DFT results

In2NSb (space group Cm, no. 8) (uniaxial strain ∥ [100]: -1.2%) was studied in GGA-PBE, where its strain energy per atom equals 0.900 meV per atom and its uniaxial normal stress (compression negative) equals -0.969 GPa.
Within GGA-PBEsol, Ba2ZrTiO6 (space group Pmm2) (+1.6% uniaxial strain along [100], other dimensions held) is found to have a strain energy per atom of 2.965 meV per atom and a uniaxial normal stress (compression negative) of 4.517 GPa.
KNb4O5F (space group P4/mmm, no. 123) (sheared by +1.8% between the [100] and [001] axes) was studied in PET-OMat-S (machine-learned potential), where its strain energy per atom equals 0.725 meV per atom and its shear stress component equals 0.983 GPa.
Sc2PbSnO6 (space group R3, no. 146) (sheared by +6.75% between the [1-100] and [11-20] axes) was studied in MACE-MPA-0 (machine-learned potential), where its strain energy per atom equals 11.16 meV per atom and its shear stress component equals 3.931 GPa.